DFT results

r2SCAN predicts that the (111) surface of Ti15W17 in Fm-3m has a surface energy of 2.64 J/m2.